Computed values

Co (space group P63/mmc), He migration by the interstitial mechanism, ferromagnetic, at the highest saddle for diffusion along [001], He next to 6 Co by RPBE (remark: rough, from a coarse k-mesh) -> relaxation volume 7.8 Å^3
C (space group Fd$\bar{3}$m), complex of Be at a substitutional site and O at a substitutional site (Be$_{C}$–O$_{C}$), in its lowest form at each charge by r2SCAN meta-GGA -> relaxation volume (charge state -1, electron reservoir at the VBM) 5.7 Å^3, relaxation volume of the defect with charge -1, electron chemical potential at the CBM 4.8 Å^3, lowest (most negative or least positive) strain derivative of the formation energy among defect orientations, (001) biaxial tension, charge state -1, Fermi level at the valence band maximum -316 meV/%, largest (most positive) strain derivative of the formation energy among defect orientations, (001) biaxial tension, charge state -1, Fermi level at the valence band maximum -220 meV/%, minimum ∂E$_{form}$/∂ε over orientations, uniaxial tension along [110] with lateral relaxation, charge state -1, Fermi level at E$_{v}$ -249 meV/%, maximum strain derivative of the defect formation energy over orientations, uniaxial tension along [110], charge state -1, Fermi level at the VBM -63 meV/%
hexagonal La$_{2}$O$_{3}$, interstitial Br atom (Br$_{i}$), in the lowest form on its migration path by r2SCAN meta-GGA (remark: not checked against measurements) -> relaxation volume (charge state -1, electron reservoir at the VBM) 44.1 Å^3, relaxation volume of the defect with charge -1, electron chemical potential at the CBM 43.8 Å^3
AlN (space group F-43m), As on Al's site at the intrinsic stacking fault on (111), charge 0 by r2SCAN (VASP) -> relaxation volume at a bulk-like site far from the fault plane 4.9 Å^3
Mo$_{3}$Si (space group Pm$\bar{3}$n), N hopping between interstitial positions, at the highest saddle for diffusion in three dimensions, N next to 1 Si and 3 Mo by r2SCAN meta-GGA (remark: rough, from a coarse k-mesh) -> relaxation volume 10.1 Å^3
HfZrO$_{4}$ (space group Pc), complex of Sc substituting for Hf and Ta substituting for Hf (Sc$_{Hf}$–Ta$_{Hf}$), an ordered alloy, in its lowest form at each charge by HSE06 hybrid DFT (remark: not checked against measurements) -> relaxation volume (charge state +1, electron reservoir at the VBM) -2.7 Å^3, relaxation volume of the defect with charge +1, electron chemical potential at the CBM -0.9 Å^3
InP, S substituting for P (S$_{P}$), in its lowest form at each charge by DD-r2SCAN -> relaxation volume (charge state +1, electron reservoir at the VBM) 2.5 Å^3, relaxation volume of the defect with charge +1, electron chemical potential at the CBM 16.6 Å^3, slope of defect formation energy vs. (001) biaxial tensile strain, charge state +1, Fermi level at VBM -10 meV/%, first derivative of the defect formation energy with respect to tensile strain, [110] uniaxial stress, q = +1, Fermi level pinned at the top of the valence band -5 meV/%
monoclinic Ga$_{2}$O$_{3}$, vanadium substituting for Ga, in its lowest form at each charge by DD-r2SCAN (remark: not checked against measurements) -> relaxation volume (charge state +2, electron reservoir at the VBM) 2.0 Å^3, relaxation volume of the defect with charge +2, electron chemical potential at the CBM 16.4 Å^3, slope of defect formation energy vs. (001) biaxial tensile strain, charge state +2, Fermi level at VBM -29 meV/%, first derivative of the defect formation energy with respect to tensile strain, [100] uniaxial stress, q = +2, Fermi level pinned at the top of the valence band -16 meV/%